{"formula": "ScPd4In", "sg": "C2/m", "xc": "r²SCAN", "volume-normalised absorption cross-section of a small spherical particle in water over 400–700 nm [μm²/μm³]": 17, "volume-normalised absorption cross-section of a small spherical particle in water over 700–1350 nm [μm²/μm³]": 5.1}